Simulation summary

ScPSe2S2 (P-1)
functional: r2SCAN+rVV10 and r2SCAN
strongest infrared line wavenumber: 507 cm-1
intensity of the strongest IR band: 467 km/mol
total infrared intensity: 2056 km/mol
highest polar LO phonon frequency: 555 cm-1

K3Nb(O2)4 (I-42m)
functional: r²SCAN
strongest infrared line wavenumber: 534 cm-1
intensity of the strongest IR band: 850 km/mol
total infrared intensity: 2724 km/mol
highest polar LO phonon frequency: 896 cm-1

Cs2KFeF6 (Fm-3m)
functional: r2SCAN+U and HSE06
strongest infrared line wavenumber: 450 cm-1
intensity of the strongest IR band: 1286 km/mol
total infrared intensity: 2120 km/mol
highest polar LO phonon frequency: 514 cm-1

CrF₅Mn (C2/c)
functional: r2SCAN+U and HSE06
strongest infrared line wavenumber: 563 cm-1
intensity of the strongest IR band: 741 km/mol
total infrared intensity: 2328 km/mol
highest polar LO phonon frequency: 707 cm-1